Calculated properties

When the gas-phase reaction AlH2(iPr-amd) → AlH(iPr-amd) + H (iPr-amd: N,N'-diisopropylacetamidinate) is calculated with r2SCAN+rVV10//PBE0-D3(BJ) (remark: not checked against measurements), the heat of reaction, ΔH, at 298 K is 347.8 kJ/mol.

We ran r2SCAN-D4//PBE0-D3(BJ) on the gas-phase reaction AlMeCl2 + H2O → AlMeCl(OH) + HCl (remark: not checked against measurements) and found that its ΔrH(298 K) is 18.0 kJ/mol.

We ran ωB97M-V//PBE0-D3(BJ) on the gas-phase reaction RuF4 → RuF3 + F (remark: not checked against measurements) and found that its heat of reaction, ΔH, at 298 K is 323.5 kJ/mol.

When the gas-phase reaction Ti(NEt2)(OMe)3 → TiH(OMe)3 + EtN=CHMe is calculated with ωB97M(2)//PBE0-D3(BJ) (remark: not checked against measurements), the ΔrH(298 K) is 167.7 kJ/mol.

When the oxidative addition Co(CO)₃(g) + H₂(g) → CoH₂(CO)₃(g) is calculated with r2SCAN-D4//ωB97X-D3(BJ) (remark: the same calculation in ωB97M-V missed its lab check on transition metals' reaction enthalpies; a species has a lower, rearranged form; the path may end in a higher isomer of the product), the reaction enthalpy ΔH_r (298 K) is 4.3 kJ/mol.

We ran r2SCAN-D4//PBE0-D3(BJ) on the gas-phase reaction SeH(OtBu) → SeH(OH) + Me2C=CH2 (remark: not checked against measurements) and found that its ΔrH(298 K) is 74.6 kJ/mol.

We ran ωB97M(2)//PBE0-D3(BJ) on the gas-phase reaction Si2Cl6 + H2O → Si(SiCl3)Cl2(OH) + HCl and found that its ΔrH(298 K) is -14.5 kJ/mol.

When the gas-phase reaction BiH2(nPr) → BiH3 + propene is calculated with r2SCAN-D4//PBE0-D3(BJ) (remark: not checked against measurements), the ΔrH(298 K) is 91.0 kJ/mol.

We ran CCSD(T)//PBE0-D3(BJ) on the gas-phase reaction InMe2(dmp) + HF → InMe2F + NMe2Pr (dmp: 3-dimethylaminopropyl) (remark: not checked against measurements) and found that its ΔrH(298 K) is -34.4 kJ/mol.

We ran PW6B95-D3(BJ)//ωB97X-D3(BJ) on the oxidative addition PtCl₂(CO)(g) + SiH₄(g) → PtH(SiH₃)Cl₂(CO)(g) (remark: the same calculation in ωB97M-V missed its lab check on transition metals' reaction enthalpies; a species has a lower, rearranged form; the bond is only partly broken in the product) and found that its reaction enthalpy ΔH_r (298 K) is -118.5 kJ/mol.

When the gas-phase reaction Al(CH3CH(CH2)CH3)2(hfac) → Al(CH3CH(CH2)CH3)(CH3CHCH2)(hfac) + CH3 (hfac: hexafluoroacetylacetonate) is calculated with r2SCAN-D4//PBE0-D3(BJ) (remark: not checked against measurements), the heat of reaction, ΔH, at 298 K is 236.7 kJ/mol.

We ran ωB97M-V//PBE0-D3(BJ) on the gas-phase reaction In(OEt)3 + NH3 → In(NH2)(OEt)2 + EtOH (remark: not checked against measurements) and found that its ΔrH(298 K) is 15.3 kJ/mol, its reaction Gibbs free energy at 298 K and 1 bar is 8 kJ/mol, its reaction Gibbs free energy at 500 K and 1 bar is 1 kJ/mol and its reaction Gibbs free energy at 700 K and 1 bar is -7 kJ/mol.

When the gas-phase reaction WCl5 + SiH3NHSiH3 → W(N(SiH3)2)Cl4 + HCl (second reactant: a molecular model of an imide bridge; surface modeled: silicon nitride) is calculated with ωB97M-V//ωB97X-D3(BJ) (remark: not checked against measurements; strong spin-orbit coupling is left out), the reaction enthalpy ΔH_r (298 K) is -24.3 kJ/mol, the ΔG_rxn (100 °C, 1 bar) is -8.6 kJ/mol, the ΔG_rxn (200 °C, 1 bar) is -5.0 kJ/mol, the ΔG_rxn (300 °C, 1 bar) is -1.7 kJ/mol and the ΔG_rxn (400 °C, 1 bar) is 1.5 kJ/mol.

When the gas-phase reaction Cd(OiPr)2 → Cd(OH)(OiPr) + propene is calculated with ωB97M-V//PBE0-D3(BJ) (remark: not checked against measurements), the ΔrH(298 K) is 60.0 kJ/mol, the reaction Gibbs free energy at 298 K and 1 bar is 3 kJ/mol, the reaction Gibbs free energy at 500 K and 1 bar is -38 kJ/mol and the reaction Gibbs free energy at 700 K and 1 bar is -79 kJ/mol.

When the gas-phase abstraction Ir(EtCp)(chd) + OH → Ir(cyclo[CH2CHCHCHCHCH])(EtCp) + H2O (chd: 1,3-cyclohexadiene) is calculated with PW6B95-D3(BJ)//ωB97X-D3(BJ) (remark: the same calculation in ωB97M-V missed its lab check on transition metals' reaction enthalpies), the reaction enthalpy ΔH_r (298 K) is -119.6 kJ/mol.

When the gas-phase reaction CH3CH(CH3)NCH2 → CH3CHNCH2 + CH3 is calculated with CCSD(T)//PBE0-D3(BJ) (remark: not checked against measurements), the heat of reaction, ΔH, at 298 K is 316.9 kJ/mol.

We ran ωB97M-V//ωB97X-D3(BJ) on the gas-phase ligand exchange SiHCl3 + SiH2I2 → SiCl3I + SiH3I (remark: not checked against measurements) and found that its reaction enthalpy ΔH_r (298 K) is 7.6 kJ/mol, its ΔG_rxn (100 °C, 1 bar) is 9.8 kJ/mol, its ΔG_rxn (200 °C, 1 bar) is 10.3 kJ/mol, its ΔG_rxn (300 °C, 1 bar) is 10.8 kJ/mol and its ΔG_rxn (400 °C, 1 bar) is 11.3 kJ/mol.

When the gas-phase reaction SiMe2Cl2 + HF → SiMeFCl2 + CH4 is calculated with CCSD(T)//PBE0-D3(BJ), the ΔrH(298 K) is -135.5 kJ/mol.

We ran r2SCAN+rVV10//PBE0-D3(BJ) on the gas-phase reaction Br2 → 2 Br (remark: not checked against measurements) and found that its heat of reaction, ΔH, at 298 K is 195.3 kJ/mol.

We ran r2SCAN-D4//PBE0-D3(BJ) on the gas-phase reaction Hf(OiPr)4 + H2O → Hf(OH)(OiPr)3 + iPrOH (remark: not checked against measurements) and found that its ΔrH(298 K) is 10.6 kJ/mol.

When the gas-phase reaction Al(N(CH3)2)(C2H5)2 → AlH(N(CH3)2)(C2H5) + C2H4 is calculated with CCSD(T)//PBE0-D3(BJ) (remark: the same calculation in ωB97M-V missed its lab check), the heat of reaction, ΔH, at 298 K is 112.0 kJ/mol.

We ran ωB97M(2)//PBE0-D3(BJ) on the gas-phase reaction Ge(OtBu)4 + HF → GeF(OtBu)3 + tBuOH (remark: not checked against measurements) and found that its ΔrH(298 K) is -19.3 kJ/mol.

When the gas-phase reaction CH3NHCH2CH2N(CH3)CH3 → CH3NHCH2CH2NCH3 + CH3 is calculated with RPBE//PBE0-D3(BJ) (remark: not checked against measurements), the heat of reaction, ΔH, at 298 K is 263.2 kJ/mol.

When the gas-phase ligand exchange SiH3N(CH3)2 + Zn(C2H5)2 → SiH3CH2CH3 + Zn(N(CH3)2)(C2H5) is calculated with ωB97M-V//ωB97X-D3(BJ) (remark: not checked against measurements), the reaction enthalpy ΔH_r (298 K) is 12.1 kJ/mol, the ΔG_rxn (100 °C, 1 bar) is 11.1 kJ/mol, the ΔG_rxn (200 °C, 1 bar) is 10.9 kJ/mol, the ΔG_rxn (300 °C, 1 bar) is 10.7 kJ/mol and the ΔG_rxn (400 °C, 1 bar) is 10.5 kJ/mol.

We ran r2SCAN+rVV10//PBE0-D3(BJ) on the gas-phase reaction MoOCl3 → MoCl3 + O (remark: not checked against measurements) and found that its heat of reaction, ΔH, at 298 K is 618.2 kJ/mol.

When the gas-phase ligand exchange MoI4 + Al(CH3)3 → Mo(CH3)I3 + Al(CH3)2I is calculated with ωB97M-V//ωB97X-D3(BJ) (remark: not checked against measurements), the reaction enthalpy ΔH_r (298 K) is -36.1 kJ/mol, the ΔG_rxn (100 °C, 1 bar) is -45.3 kJ/mol, the ΔG_rxn (200 °C, 1 bar) is -48.7 kJ/mol, the ΔG_rxn (300 °C, 1 bar) is -52.2 kJ/mol and the ΔG_rxn (400 °C, 1 bar) is -55.8 kJ/mol.

We ran CCSD(T)//PBE0-D3(BJ) on the gas-phase reaction CF3C(O)CCOH → OHCCCO + CF3 (remark: not checked against measurements) and found that its heat of reaction, ΔH, at 298 K is 310.8 kJ/mol.

We ran ωB97M(2)//PBE0-D3(BJ) on the gas-phase reaction Ta(NEt)(OtBu)3 → Ta(NEt)(OH)(OtBu)2 + Me2C=CH2 (remark: not checked against measurements) and found that its ΔrH(298 K) is 82.3 kJ/mol.

When the gas-phase reaction SiCl3(CH2CH2CH3) + Si(O)(OSiH3)3 → SiCl3(CH2CHCH3) + Si(OH)(OSiH3)3 (second reactant: a molecular model of a non-bridging oxygen, which is an Si-O radical; surface modeled: silica) is calculated with r2SCAN-D4//ωB97X-D3(BJ) (remark: not checked against measurements), the reaction enthalpy ΔH_r (298 K) is -110.5 kJ/mol.

When the gas-phase reaction Co(EtCp)2 + H2O → Co(EtCp)(OH) + EtCpH is calculated with ωB97M-V//PBE0-D3(BJ) (remark: not checked against measurements; a ground state's spin is unsure), the ΔrH(298 K) is 96.5 kJ/mol, the reaction Gibbs free energy at 298 K and 1 bar is 74 kJ/mol, the reaction Gibbs free energy at 500 K and 1 bar is 59 kJ/mol and the reaction Gibbs free energy at 700 K and 1 bar is 45 kJ/mol.

When SiH₂Cl₂ + SiH₂ → SiH₃SiHCl₂ (insertion, gas phase) is calculated with PBE0-D3(BJ)//ωB97X-D3(BJ), the reaction enthalpy ΔH_r (298 K) is -246.9 kJ/mol.

We ran r2SCAN-D4//ωB97X-D3(BJ) on RhCl(CO)₂ + SiH(CH₃)₃ → RhH(CO)₂ + SiCl(CH₃)₃ (gas-phase ligand exchange) (remark: not checked against measurements) and found that its reaction enthalpy ΔH_r (298 K) is -20.2 kJ/mol.